crystal	space group	case	functional	vacuum work function [eV]
(101) ZnMgLaCa surface	P4mm, no. 99	top layer Ca, then Zn	DFT-r2SCAN	2.9
(0001) GaTi₂N MAX phase surface	-	top layer Ti, then N	DFT-r2SCAN	4.8